- wurtzite BeO in P63mc, B on O's site: hybrid DFT (HSE06) (remark: this charge state isn't settled) distance between B and its nearest neighbor Be in the 0 charge state 1.85 angstrom, off-centre displacement of the B atom at charge 0 0.01 angstrom, distance between B and its nearest neighbor Be in the -1 charge state 1.78 angstrom, off-centre displacement of the B atom at charge -1 0.02 angstrom, distance between B and its nearest neighbor Be in the -2 charge state 1.73 angstrom, off-centre displacement of the B atom at charge -2 0.07 angstrom
- low-density a-InGaZnO4 model with ρ = 5.53 g·cm⁻³, O atom (neighbours Ga at 1.82 Å (which has 4 O), Ga at 1.86 Å (4 O), Zn at 2.02 Å (4 O); 2.41 Å from the defect) at an O vacancy (charge +2; the missing O was bonded to 3 Ga and 1 Zn; nearest metals Ga at 2.1 Å, Zn at 2.3 Å, Ga at 2.4 Å, Ga at 2.4 Å and Ga at 3.1 Å): LAK on r2SCAN geometries (remark: such values missed their lab check; a learned potential made the glass) NQCC C_Q for ¹⁷O 5.15 MHz, asymmetry η_Q of the quadrupole coupling tensor 0.58
- gallium nitride in P63mc, No. 186, periodically ordered alloy containing 1 In_Ga per 2 Ga lattice sites, B4 (wurtzite) lattice, electrically neutral P3m1 cell of GaInN2, layered ordering with all-In (0001) planes, [-12-10] shear deformation on (10-10), all other stresses held at zero: DFT (PBEsol) (remark: not checked against measurements; earlier instabilities weren't tested) ideal shear strength (ISS) taken as the first peak in true stress 11.8 GPa, γ_eng at τ_peak 24.5 %, ideal shear strength change (τ_alloy − τ_host)/τ_host -38.6 %
- a-In–Ga–Zn–O with cation ratio In:Ga:Zn = 2:1:1, In atom (neighbours O at 2.16, 2.16, 2.22 and 2.34 Å; H at 1.74 Å; nearest metal In at 3.15 Å; 1.74 Å from the defect) at an O vacancy holding one H (charge +1; as H on metal; the missing O was bonded to 1 In and 2 Ga; nearest metals In at 1.9 Å, Ga at 2.4 Å, Ga at 2.7 Å, Zn at 3.2 Å and Zn at 3.3 Å): LAK ΔSCF on r2SCAN geometries (remark: not checked against measurements; a learned potential made the glass; without the cell's charged background, about 0.2 eV higher per unit of positive charge) core-electron binding energy shift ΔCEBE of In 3d from the In mean in the defect-free film 0.05 eV
- amorphous HfO2 film surface with an areal OH density of 6.7/nm², reaction O-H* + HfCp(NMe2)3 → O-Hf(C5H5)(NMe2)2* + HNMe2 (HfCp(NMe2)3 = (cyclopentadienyl)tris(dimethylamido)hafnium) at a full inhibitor layer of ethanethiol (bound by EtSH + OH* → C2H5S* + H2O; 3.3 per nm²), less one molecule per cell,, A = 1.19 nm², P = 10 Pa: transition-state theory on optB88-vdW//r2SCAN+rVV10 (remark: not checked against measurements; a lower path may exist; one patch of a glass that a learned potential made; with estimated vibrations) log10[k(250 °C)/s⁻¹] for the adsorbed precursor state reacting -5.2
- borophosphosilicate glass (Si28B6P4O75, B:P:Si = 3:2:14), reaction B-O + NH3 → B-NH2 + H-O of one molecule with one B-O bond, at a representative 1.36 Å B–O bond, attacked B coordinated by 3 O, leaving O by 1 B and 1 Si, B–O–Si angle 127°: rev-vdW-DF2 on r2SCAN+rVV10 geometries (remark: barely checked against measurements; the glass is a bond-switching model; probably about 0.2 eV too low, to judge by coupled cluster on molecules) TS energy (relative to the isolated molecule and bare glass) 0.93 eV, activation barrier ΔE‡ referenced to the molecule's most stable precursor state at the bond 1.67 eV
- free-standing Hf0.5Zr0.5O2 slab (parent phase: non-polar orthorhombic Pbcn, orientation: (011), cation layers: 5), hkl relative to a 4.9 Å × 5.7 Å × 5.2 Å cell, alternating Hf and Zr cation planes, unpassivated: PBEsol on r2SCAN+rVV10 geometries (remark: not checked against measurements; it may have no barrier to the lower form; only metastable) surface energy per unit area (mean of both faces) 1.67 J/m^2, E − E(bulk monoclinic P21/c) 943.4 meV per cation, absolute difference in E_vac between the top and bottom surfaces 0.27 eV
- Nb(CH3)3Cl2 + SiH2 → Nb(SiH2CH3)(CH3)2Cl2 (insertion, gas phase): PW6B95-D3(BJ)//ωB97X-D3(BJ) (remark: the same calculation in ωB97M-V missed its lab check on transition metals' reaction enthalpies) enthalpy change from reactants to products at 298 K -247.4 kJ mol⁻¹